Simulation summary

formula & symmetry & case & functional & result \\
\hline
monoclinic fluorine (F) & C2/m, #12 & under an applied pressure of 1.5 GPa & HSE06+D3 & calculated lowest direct bandgap 5.889 eV \\
BF2 & P21/c & at 1 GPa & HSE06+D3 & calculated lowest direct bandgap 6.879 eV \\
tetragonal Be2Mg2STe3 & P-4m2, #115 & - & HSE06 hybrid DFT & calculated lowest direct bandgap 2.694 eV \\
orthorhombic Ba4Hf3TiO12 & Amm2, #38 & - & M06-2X & calculated lowest direct bandgap 8.203 eV \\
tetragonal Ag2GaAlSe4 & I-4, #82 & - & DD-r2SCANH & calculated lowest direct bandgap 2.176 eV \\
cubic ScAuGe & F-43m, #216 & +1.6% uniaxial deformation along [111], cell otherwise fixed & GW (G₀W₀@HSE06) & calculated lowest direct bandgap 1.014 eV \\
tetragonal NaAgGa2Te4 & I-4, #82 & (001) in-plane biaxial strain of -0.75% & HSE06 hybrid DFT & calculated lowest direct bandgap 1.643 eV; E_strained − E_unstrained 0.375 meV atom⁻¹; mean biaxial stress (tension positive) -0.248 GPa \\
In3GaP3As & Amm2 & +2% biaxial strain in the (001) plane & HSE06 hybrid DFT & calculated lowest direct bandgap 1.005 eV; E_strained − E_unstrained 6.118 meV atom⁻¹; mean biaxial stress (tension positive) 1.924 GPa \\